Computed values

We ran DFT-HSE06 on an Y dopant on a Ba site (Y_Ba) in NaBa4B3N6 [Im-3m, #229] (substitution level 1/16) and found that its theoretical energy gap between occupied and unoccupied states is 0.000 eV.
When a Cl dopant on a B site (Cl_B) in BaB6 [Pm-3m, #221] (8.33% Cl substitution) is calculated with DFT-HSE06, the theoretical energy gap between occupied and unoccupied states is 0.000 eV.
We ran DFT-PBEsol on CuGa2AsSe2 [I-4m2, #119] and found that its theoretical energy gap between occupied and unoccupied states is 0.000 eV.
We ran MS-B86bl on a Bi dopant on a Hg site (Bi_Hg) (site 2 of 3) in ordered Hg0.6Zn0.4Se [Cm, #8] (substitution level 1/9) and found that its theoretical energy gap between occupied and unoccupied states is 0.000 eV.
We ran DFT-PBEsol on a Zr dopant on a vanadium site (Zr_V) in Cr3Si-type V3As (substitution level 1/24) and found that its theoretical energy gap between occupied and unoccupied states is 0.000 eV.
When V substituting for Cd in stannite Cu2CdSiTe4 [I-42m] (1 in 4) is calculated with DFT-PBEsol, the theoretical energy gap between occupied and unoccupied states is 0.000 eV.
We ran DFT-HSE06 on ordered Ta0.5Nb0.5As0.5P0.5 [Pc, #7] and found that its theoretical energy gap between occupied and unoccupied states is 0.000 eV.
When a neutral Ta-on-P antisite defect (Ta_P) (site 2 of 2) in ordered Ta0.5Nb0.5P [Pc, #7] (32-atom supercell) is calculated with HSE03, the theoretical energy gap between occupied and unoccupied states is 0.000 eV.
When a neutral Sn vacancy (V_Sn) in RaB2SnO6 [R-3, #148] (40-atom supercell) is calculated with optB88-vdW (remark: doubtful: the cell's symmetry or starting geometry may have kept it from a lower structure), the theoretical energy gap between occupied and unoccupied states is 0.000 eV.
When In6AlAs6Sb [Cm, #8] is calculated with DFT-PBEsol, the theoretical energy gap between occupied and unoccupied states is 0.000 eV.
When a Zn dopant on a Li site (Zn_Li) (site 2 of 2) in wurtz-kesterite Li2CoSnS4 (substitution level 1/8) is calculated with DFT-HSE06, the theoretical energy gap between occupied and unoccupied states is 1.037 eV, the total magnetic moment per cell is 11 μB and the largest on-site spin moment is 2.592 μB.
When Zn substituting for Fe (site 1 of 3) in W2Fe3Al2 [R3m] (1 in 12) is calculated with DFT-r2SCAN, the theoretical energy gap between occupied and unoccupied states is 0.000 eV.